r2SCAN gives La$_2$AuIn$_3$ [Pmm2] a g(E$_F$) of 0.63 per eV per atom. r2SCAN predicts that ScCoIrAl [F$\bar{4}$3m] has a g(E$_F$) of 0.10 per eV per atom.